DFT results

YBiSe₃ (R3m) by r²SCAN+rVV10 -> hole effective mass in the ab plane 1.1 m_e, mh* along c 0.56 m_e
HT-clinoenstatite MgSiO₃ by r²SCAN -> hole band mass in a direction inclined at 23° to [001] 2.3 m_e, hole effective mass at 23° from the a* axis 6.3 m_e, hole effective mass along b 9.5 m_e
YMn₃(BO₃)₄ (R3) by r²SCAN+U -> hole effective mass in the ab plane 6.6 m_e, mh* along c 7.6 m_e
C11H13N3O3 (P21) by r²SCAN+rVV10 -> a-axis hole mass mh,a 5.1 m_e, hole effective mass along b 37 m_e